Calculated properties

crystal	symmetry	case	functional	remark	result
NbN	P-6m2	In on N's site, rich limits set by the pure elements or spontaneous vacancies, ignoring other compounds	RPBE on r²SCAN geometries	not checked against measurements	heat of solution of bulk indium at the Nb-rich limit 9.66 eV; heat of solution of bulk indium at the N-rich limit 11.57 eV
the reaction Al(CH3)2Cl* → Al(CH3)Cl* + CH3* on Rh(100)	-	-	harmonic transition-state theory on r²SCAN+rVV10//rev-vdW-DF2	the same calculation in rev-vdW-DF2 missed its lab check on barriers; it probably has a faster way to split; the saddle is mainly another motion than the bond's breaking	log₁₀ of the forward rate constant k_f (s⁻¹) at 200 °C 12.2; log₁₀ of the forward rate constant k_f (s⁻¹) at 300 °C 12.3; log₁₀ of the forward rate constant k_f (s⁻¹) at 400 °C 12.3; log10 k_b (s⁻¹ per site, unit coverages) at 300 °C 8.8; log10 of the reactive sticking probability at 300 °C 0.0
hexagonal La2O3	-	Si–vacancy complex (Si_La–V_O), charge +2, spin 1/2, on the O site with 6 La at a mean 2.73 Å, about Cs symmetry, nucleus: La with 6 O at 2.32 to 2.70 Å, 4.14 Å from the atom with the most spin, mean of 2 alike	PBEsol on HSE06 geometries	the isotropic part lacks core polarization	isotropic hyperfine constant a_iso of ¹³⁹La 130 MHz; anisotropic HF constant b of ¹³⁹La (defined by A∥ = a + 2b) 15.1 MHz
gaseous Fe(OH)(Me-amd)	-	name: (N,N'-dimethylacetamidinato)(hydroxo)iron	binary-encounter-Bethe (BEB) theory on Hartree-Fock orbitals with an ωB97M-V threshold	not checked against measurements	total cross section for ionization by electron impact at 8 eV 0.0254 Å²; total cross section for ionization by electron impact at 10 eV 0.308 Å²; total cross section for ionization by electron impact at 12 eV 0.768 Å²; total cross section for ionization by electron impact at 15 eV 2.14 Å²
MoSi2	I4/mmm	Nb migration by the interstitial mechanism	optB86b-vdW on r²SCAN geometries	not checked against measurements; may not be converged with the cell's size	transition-state solution energy of Nb, highest saddle, vs. elemental bulk Nb 8.31 eV
bare, unpassivated NiSi(010) (space group No. 62, Pnma setting, b shortest)	-	Si atom (bonded to 4 O) of intact adsorbed Si(OEt)4, coverage = 0.44/nm2	r²SCAN ΔSCF on r²SCAN+rVV10 geometries	its lab check passed, but had no case like this; the thin slab distorts; the surface is metastable, as it has a lower form	Si 2p3/2 core-level binding energy relative to E_F (calibrated against one experimental peak) 103.90 eV; silicon 2p3/2 core-electron binding energy shift (ΔCEBE) from the same level in the substrate 4.34 eV; initial-state term of ΔE_B(Si 2p3/2) relative to the substrate line 2.30 eV; Si 2p3/2 final-state shift vs. the substrate line 2.04 eV
theta-Al2O3	C2/m, no. 12	Ga–Mg complex (Ga_Al–Mg_Al), charge +1, spin 1, on the Al site with 4 O at a mean 1.77 Å and the Al site with 6 O at a mean 1.93 Å, about C1 symmetry, nucleus: Mg with 6 O at 1.94 to 2.12 Å, part of the defect, 2.12 Å from the atom with the most spin	r²SCAN on HSE06 geometries	-	e²qQ/h for ²⁵Mg -8.46 MHz; spin density integrated over the atom's Voronoi cell -0.007 electrons
calcium- and hafnium-codoped wurtzite AlN, with 8.33% and 8.33% of cation sites occupied, respectively	-	(0001) thin film, in-plane biaxial strain -3%, one Al40Ca4Hf4N48 quasirandom supercell, homogeneous ferroelectric switching along the path through the planar h-BN-like configuration	DFT-PBEsol	the same calculation in r2SCAN+rVV10 missed its lab check; real films switch at far lower fields	intrinsic switching field from the maximum slope of the energy path, forward 44.4 MV/cm; E_c,int from the path's maximum slope, backward direction 41.4 MV/cm
amorphous In-Zn oxide (In:Zn = 5:1)	-	O atom (bonded to 4 In; 3.48 Å from the defect) at interstitial H (charge -1; as a hydroxyl; nearest metals Zn at 2.5 Å, In at 2.7 Å, In at 2.9 Å, In at 2.9 Å and In at 3.1 Å)	DFT-r2SCAN	not checked against measurements; a learned potential made the glass; it may ionize in a larger cell; metals trap two of the electrons, and in HSE06 such forms are almost never as stable as charge +1; includes a lasting rearrangement of the glass; without the cell's charged background, about 0.2 eV higher per unit of positive charge; with the core hole its sign may differ	initial-state O 1s core-level shift (CLS) from the mean O binding energy in the defect-free film 0.14 eV; O 1s binding energy shift without final-state effects, relative to the same atom in the absence of the defect 0.03 eV
β-Ga2O3	-	Zn–Zr complex (Zn_Ga–Zr_Ga), charge 0, on the Ga site with 6 O at 1.94 to 2.07 Å, atom: O with 1 Ga at 1.83 Å, 1 Zr at 1.97 Å and 1 Zn at 2.09 Å, 2.0 Å from the defect	r²SCAN ΔSCF	such values missed their lab check	oxygen 1s core-electron binding energy minus its value at the same site in the defect-free lattice -0.06 eV; O 1s core-level shift with respect to the site-averaged pristine bulk value -0.28 eV; O 1s initial-state CLS vs. the equivalent site in defect-free bulk 0.06 eV; core-hole screening component of the oxygen 1s XPS chemical shift vs. the same crystallographic site in the defect-free crystal -0.12 eV
Ti2CN	I4_1/amd, no. 141	B at an interstitial site, most stable site, B next to 1 N and 2 C and 1 Ti, B taken from B2H6 with release of H2	DFT-r2SCAN	not checked against measurements	solution energy E_sol excluding zero-point energy 3.87 eV; solution energy E_sol including zero-point energy 3.58 eV
gaseous SiF3(iPr-amd)	-	name: (N,N'-diisopropylacetamidinato)trifluorosilane	PBE0-D3(BJ)//ωB97X-D3(BJ)	not checked against measurements; the ion is at best metastable; a dipole-bound anion wouldn't show in this basis	electron affinity (adiabatic) 0.00 eV
clean Cu(111)	-	one impact of a neutral 50 eV Ar atom, incident angle 30° (0° = normal), undeflected path 0.53 Å from one Cu and 1.92 Å from a second, both in the top layer, sample at 0 K, depths referenced to the topmost host atom, negative outward	r²SCAN molecular dynamics	one trajectory, not a mean	kinetic energy of the projectile at t = 0.8 fs 50.02 eV; kinetic energy of the projectile at t = 5 fs 49.97 eV; kinetic energy of the projectile at t = 9.2 fs 49.81 eV; kinetic energy of the projectile at t = 13.4 fs 49.22 eV; kinetic energy of the projectile at t = 17.6 fs 47.27 eV; kinetic energy of the projectile at t = 22.1 fs 35.36 eV
interstitial H close to the a-SiO2/(-201)-oriented β-Ga2O3 interface	-	5.2 Å into the β-Ga2O3 from interface 2, bonded to 1 O at charge +1, bonded to 2 Ga at charge -1, Fermi level at the VBM of β-Ga2O3, against H2 molecules	HISS	one site in one model; not checked against measurements	defect formation energy in charge state +1 -3.42 eV; defect formation energy in charge state -1 5.86 eV
gaseous HfHCl2	-	name: dichlorohydridohafnium	binary-encounter-Bethe (BEB) theory on G0W0 levels//ωB97X-D3(BJ)	not checked against measurements	total cross section for ionization by electron impact at 8 eV 0.00863 Å²; total cross section for ionization by electron impact at 10 eV 0.269 Å²; total cross section for ionization by electron impact at 12 eV 0.607 Å²; total cross section for ionization by electron impact at 15 eV 2.43 Å²; total cross section for ionization by electron impact at 20 eV 5.55 Å²; total cross section for ionization by electron impact at 30 eV 9.21 Å²
Li/B co-substituted ZnO in the layered hexagonal phase, kept flat, with cation-site fractions of 4.17% and 4.17%, respectively	-	fully relaxed, single Zn44Li2B2O48 SQS	HSE06 on r²SCAN+rVV10 geometries	this method missed its lab check	theoretical energy band gap (counting any defect levels) 2.7 eV